Simulation summary

r²SCAN+rVV10 predicts that the ligand transfer F* + SiFCl3 → Cl* + SiF2Cl2, which hands Cl to a top Zr atom (originally bonded to 6 F) on β-phase ZrF₄(100) (cell area 1.54 nm²) (remark: the product has a lower form) has a new Cl–Zr bond length in the product of 2.34 Å.